Simulation summary

Task: estimate the r2SCAN+rVV10 result for the (110) surface of Eu3Al2As4 (C2/c) (ending in AlAs over Eu).
Answer: vertical relaxation of surface aluminum (negative towards the centre of the slab) -0.44 Å and vertical relaxation of surface arsenic (negative towards the centre of the slab) 0.19 Å